Computed values

HfPd₂Zn₂ (space group C2/c) / r2SCAN / DOS(E_F): 0.35 per eV per atom
C₄RhSc₃ (space group Immm) / r2SCAN / rigidity modulus: 121 GPa / Young's modulus (Y): 299 GPa / transverse contraction ratio: 0.24 / density ρ: 5.12 g/cc / bulk modulus: 187 GPa / universal elastic anisotropy index: 0.16